DFT results

r2SCAN+rVV10 gives w-GaN:Nd with Nd at 33.3% of cation sites (no applied stress, one SQS realization with cell contents Ga₃₂Nd₁₆N₄₈) a volume per cation site of 27.61 Å³, a c/a ratio of 1.592 and a mean internal parameter u of 0.3838.